r2SCAN run on tetragonal diplatinum silicide, relaxed using the r2SCAN functional finished: (ρ₀λ)_a, constant mean free path = 17.1 ×10⁻¹⁶ Ω m², resistivity–mean free path product for transport along c, constant-λ approximation = 6.25 ×10⁻¹⁶ Ω m², ρλ product (constant mean free path, from the direction-averaged conductivity) = 10.8 ×10⁻¹⁶ Ω m²
r2SCAN run on reduced-density amorphous InGaZnO4 (ρ = 5.24 g cm⁻³), O atom (neighbours Ga at 2.00 Å (which has 5 O), Zn at 2.03 Å (5 O), Zn at 2.08 Å (4 O), In at 2.10 Å (4 O); 2.91 Å from the defect) at an O vacancy (charge +2; the missing O was bonded to 1 In, 1 Ga and 1 Zn; nearest metals In at 2.6 Å, Zn at 2.9 Å and Zn at 3.4 Å) (remark: not checked against measurements; a learned potential made the glass; includes a lasting rearrangement of the glass; without the cell's charged background, about 0.2 eV higher per unit of positive charge; with the core hole its sign may differ) finished: O 1s XPS binding energy shift (initial-state approximation) referenced to the mean of all O sites in the defect-free film = 0.85 eV, O 1s binding energy shift without final-state effects, relative to the same atom in the absence of the defect = 0.59 eV
rev-vdW-DF2 run on surface reaction SiH2I2* → SiH2I* + I* on the Si-terminated IrSi(011) surface (axes b < a < c) (remark: it probably has a faster way to split; the saddle is mainly another motion than the bond's breaking; further bonds break past the saddle) finished: stretched Si-I bond length in the TS geometry (bond breaking) = 2.51 Å, rigid-slab imaginary frequency at the first-order saddle point, given as a positive number = 31 cm^-1, net adsorbate charge at the transition state from Bader analysis = 0.05 e, E_ZPE(TS) − E_ZPE(IS) = -0.01 eV
ωB97M(2) with measured sublimation enthalpies run on the reaction Rh(hfac)(CO)2(g) + 11/2 H2(g) → Rh(s) + CF3CHO(g) + 3 CO(g) + 2 CH4(g) + 3 HF(g), hfac: hexafluoroacetylacetonate (remark: the same calculation in ωB97M-V missed its lab check) finished: enthalpy of reaction at 298 K = -1.96 eV
transition-state theory on ωB97M-V//r2SCAN+rVV10 run on amorphous Si3N4 with 4.3 NH2 and 4.3 NH per nm², reaction N-H* + SiMe2(nBu)(NMe2) → N-SiMe2(nBu)* + HNMe2 (SiMe2(nBu)(NMe2) = butyl(dimethylamino)dimethylsilane), 2.33 nm² cell, gas at 10 Pa (remark: r2SCAN+rVV10 missed its lab check on sticking probabilities; its edge-sharing tetrahedra may be unusually reactive; one patch of a glass that a learned potential made; the slab has a lower form) finished: log10 of the net turnover frequency in s⁻¹ at 150 °C, neglecting competing reactions = -10.4, log10 of the net turnover frequency in s⁻¹ at 250 °C, neglecting competing reactions = -9.2, log10 of the net turnover frequency in s⁻¹ at 350 °C, neglecting competing reactions = -8.3, log10 of the net turnover frequency in s⁻¹ at 450 °C, neglecting competing reactions = -7.7
r2SCAN run on Ir (Fm-3m) finished: bulk modulus from uniform scaling of the cell at fixed fractional coordinates = 378 GPa
LDA + Landauer transport run on Mn at the Σ5 symmetric tilt GB in bcc Mo with boundary plane (310) and tilt axis [001], on Mo sites, solute coverage 6.37 atoms/nm² (remark: the same calculation in r2SCAN missed its lab check on pure metals' clean boundaries; the functionals differ widely on the added resistance; what a magnetic solute adds depends strongly on the functional; the functionals differ on the solute's moment; may not be converged) finished: additional specific resistance due to the solute = 0.070 fΩ m², area-normalized resistance = 0.700 fΩ m², mean electron reflection probability = 47.2 %, Landauer conductance per unit cross-sectional area = 0.6747 ×10¹⁵ S/m²
ωB97X-D3(BJ) run on gaseous C2Cl4, name: tetrachloroethylene finished: zero point energy (ZPE) = 0.438 eV, smallest harmonic wavenumber = 103 cm^-1, highest normal-mode frequency (harmonic) = 1694 cm^-1
PBEsol (partly with r2SCAN force constants) + T-matrix and Boltzmann transport run on C (Fd-3m), N on C's site, charge +1, no free-carrier scattering, 1e20 defects/cm³ (remark: the same calculation in r2SCAN missed its lab check on dopants that give free carriers) finished: lattice thermal conductivity (LTC) at T = 200 K = 4250 W/m-K, lattice thermal conductivity (LTC) at T = 400 K = 1270 W/m-K, lattice thermal conductivity (LTC) at T = 600 K = 822 W/m-K
RPBE//r2SCAN+rVV10 run on clean Si(001) 2×1, reaction H2O(g) → OH* + H* (dissociative adsorption) at neighbouring atoms of two dimers in one row (bare Si and bare Si), in-plane supercell area 2.36 nm² (remark: not checked against measurements) finished: adsorption energy before reaction (negative if bound) = -0.45 eV
PBE0-D3(BJ)//ωB97X-D3(BJ) run on gas-phase dissociative electron attachment e⁻ + InCl2(OEt) → InCl(OEt)⁻ + Cl (remark: not checked against measurements) finished: thermochemical threshold Eth(0 K) = 0.76 eV
optB86b-vdW on r2SCAN geometries run on moly disilicide (I4/mmm, No. 139), Zn diffusion via vacancies, Si-site substitutional–vacancy pair, vacancy also on the Si site (remark: not checked against measurements; activation energies built on it missed their lab check) finished: in-plane migration barrier, (001) plane = 0.43 eV, upper bound on the barrier to 3D long-range migration, Em = 1.19 eV, peak energy of the highest impurity–vacancy exchange step, measured from the most strongly bound impurity–vacancy pair = 0.34 eV